First-principles data

Crystal, Space group, System, Method, "Distance from the Cr atom to its nearest neighbour, Si (charge +1) [Å]", "Distance from the Cr atom to its nearest neighbour, Si (charge 0) [Å]"
GeSi3, P-4m2, "interstitial Cr, an ordered alloy", hybrid DFT (HSE06), 2.49, 2.48
Si-I, -, interstitial Cr atom, hybrid DFT (HSE06), 2.46, 2.44